Computed values

According to HSE03, SnPbZrTiO$_6$ [Pmm2] has a theoretical band gap of 2.42 eV.